## Ru(0001), with a quarter layer of O in hcp hollows (2×2), etch step HF(g) → F (on 1 Ru) + H (on 1 O) (HF splitting its H-F bond, starting over Ru and O), simulation cell with a 1.01 nm² cross-section parallel to the surface
transition-state theory on RPBE//r²SCAN+rVV10 results
remark: not checked against measurements
log10 of the rate in s⁻¹ at which a free site reacts over the barrier with the gas at 1 Torr, 600 °C: 1.7

## isolated system of one neutral manganese atom and one neutral rhodium atom, lowest-lying state found, measured from the free-atom dissociation limit
scalar-relativistic Hartree-Fock results
remark: not checked against measurements
interaction energy at a separation of 0.25 Å: 11420.1 eV
interaction energy at a separation of 0.3 Å: 7370.1 eV
interaction energy at a separation of 0.35 Å: 4946.0 eV
interaction energy at a separation of 0.4 Å: 3447.7 eV
interaction energy at a separation of 0.45 Å: 2466.7 eV
interaction energy at a separation of 0.5 Å: 1813.1 eV

## (Gd, Ta)-codoped t-HfO2 (P42/nmc) with dopants on 6.25% and 6.25% of cation sites, respectively, unstressed, disorder represented by a single Hf28Gd2Ta2O64 quasirandom cell
LDA results
remark: not checked against measurements; the tetragonal cell is distorted, and is tetragonal only on average
orientationally averaged ε∞: 5.24

## gas-phase reaction CH3C(CH3)NCCH → CH3C(CH2)NCCH + H
a collision-limit estimate on PBE0-D3(BJ) with Lindemann falloff results
remark: not checked against measurements
log10(k_max / s⁻¹) at 300 °C in 100 Pa N2, with k_max an upper bound on the rate constant: -14.8

## third intermediate in the aqueous cleavage of the Si-F bond of SiF3-F by HO2⁻ (keeping its O-O bond), 3 further explicit waters, etchant at 1 mol/L, associative path; at this point: adduct
B3LYP-D4/C-PCM results
Si-F bond distance (bond to the leaving group): 1.684 Å

## amorphous InGaZnO4 (cooled at 270 K/ps), O atom (bonded to 2 In and 2 Zn; 4.00 Å from the defect) at an O vacancy holding one H (charge -1; as H on metal; the missing O was bonded to 2 In, 1 Ga and 1 Zn; nearest metals In at 1.9 Å, Ga at 1.9 Å, Zn at 2.0 Å, In at 2.7 Å and Ga at 3.6 Å)
LAK on r²SCAN geometries results
remark: such values missed their lab check; a learned potential made the glass; it may ionize in a larger cell; metals trap two of the electrons, and in HSE06 such forms are almost never as stable as charge +1
electric quadrupole coupling constant C_Q of the O-17 nucleus: -3.27 MHz

## tetragonal Al3Ti in I4/mmm, tetragonal, Al–vacancy pair on the Ti sublattice, Al3Ti-type structure
r2SCAN results
remark: not checked against measurements
pressure derivative of the migration enthalpy, ∂Hm/∂p, for jumps within the basal plane: 5.7 Å^3
in-plane attempt frequency ν* (Vineyard), basal plane: 110 THz
modulus of the saddle-point imaginary phonon frequency for migration perpendicular to the c axis: 4.1 THz

## hydroxyl-covered (0001) face of alpha-Al2O3 bearing 15.3 bridged OH groups per square nanometre, F atom (in F5W; bonded to W) of the adsorbed product of the step O-H* + WF6 → O-WF5* + HF, surface concentration Γ = 0.73 nm⁻²
r²SCAN on r²SCAN+rVV10 geometries results
remark: the product may have lower forms; less sure, as electrons probably drifted into a level that the hole pulls down
F Bader charge (core-hole state, incl. hole charge): 0.05 e
screening electrons gained by the adsorbate with the core hole (Bader count, which overstates charge transfer): 0.32

## Ca2HfO4 member of the Ruddlesden-Popper homologous series, (001) film, ε_biaxial = +2%, SG Pbca, ideal RP axes a ≤ b
LDA results
remark: not checked against measurements
length of lattice vector a: 4.062 Å
unit-cell dimension b: 4.062 Å
unit cell parameter c: 11.435 Å
formula-unit volume: 94.32 Å^3
average cation–anion–cation bond angle between linked octahedra: 148.9 deg

## gas-phase oxidative addition Ru(C2H5)Cp(CO) + CH3CH2I → Ru(C2H5)2CpI(CO)
ωB97X-D3(BJ) results
C···I separation in the product after cleavage of this bond: 3.10 Å
MBO(C···I) for the cleaved bond in the product: 0.03
distance between the newly bonded Ru and C atoms in the product: 2.20 Å
Mayer's bond order for the new ruthenium-carbon bond in the reaction product: 0.83
distance between the newly bonded Ru and I atoms in the product: 2.67 Å
Mayer's bond order for the new ruthenium-iodine bond in the reaction product: 0.89

## Pt(MeCp)Me3 adsorbed on chlorinated monoclinic HfO2(-111), with 2.3 terminal Cl and 6.9 bridging Cl per nm², coverage 0.76 per nm², intact
r²SCAN+rVV10 results
remark: not checked against measurements
binding energy to the surface (negative if bound): -0.61 eV

## amorphous SiO2 with 4.1 OH/nm², MoCl5 adsorbed on a full inhibitor layer of tris(dimethylamino)(methyl)silane (bound by SiMe(NMe2)3 + H* → SiC5H15N2* + C2H7N; 1.4 per nm²), cell footprint 1.45 nm²
transition-state theory on r²SCAN+rVV10 results
remark: not checked against measurements; one patch of a glass that a learned potential made; the adsorbed precursor is ionized, so this holds only at about one per cell; the slab has a lower form; with estimated vibrations
Arrhenius E_des for intact molecular desorption at 400 °C: 0.71 eV
log10(ν_des / s⁻¹) for desorption of the intact molecule at 400 °C: 16.5
log10 of the molecular desorption rate constant in s⁻¹ at 250 °C: 9.7
log10 of the molecular desorption rate constant in s⁻¹ at 400 °C: 11.2
log10 of the molecular desorption rate constant in s⁻¹ at 550 °C: 12.2